{"formula": "NbPt2Se2STe3", "sg": "Cm", "xc": "r²SCAN+rVV10", "average distance between Se and its 3 nearest neighbours [Å]": 2.557, "average distance between S and its 3 nearest neighbours [Å]": 2.451}
{"formula": "Zn5In2TeSe7", "sg": "Cm", "xc": "HSE06 hybrid DFT", "average distance between Se and its 3 nearest neighbours [Å]": 2.511, "average distance between Te and its 3 nearest neighbours [Å]": 2.635}
{"formula": "WMo2STeSe4", "sg": "Cm", "xc": "r²SCAN+rVV10", "average distance between Se and its 3 nearest neighbours [Å]": 2.535, "average distance between Te and its 3 nearest neighbours [Å]": 2.708}
{"formula": "Cu2VSe2S2", "sg": "Cmm2", "xc": "r²SCAN+D3(BJ)", "average distance between Se and its 3 nearest neighbours [Å]": 2.361}
{"formula": "NbCr2Se2S4", "sg": "Cm", "xc": "r²SCAN+rVV10", "average distance between Se and its 3 nearest neighbours [Å]": 2.519, "average distance between S and its 3 nearest neighbours [Å]": 2.411}
{"formula": "Pt3TeSe5", "sg": "Cm", "xc": "r²SCAN+D3(BJ)", "average distance between Se and its 3 nearest neighbours [Å]": 2.529}
{"formula": "Te2SeSO8", "sg": "Cm", "xc": "HSE06 hybrid DFT", "average distance between Se and its 3 nearest neighbours [Å]": 1.704, "average distance between S and its 3 nearest neighbours [Å]": 1.534}
{"formula": "Pt4Ag2SeS5", "sg": "Cm", "xc": "r2SCAN meta-GGA", "average distance between Se and its 3 nearest neighbours [Å]": 2.474, "average distance between S and its 3 nearest neighbours [Å]": 2.366}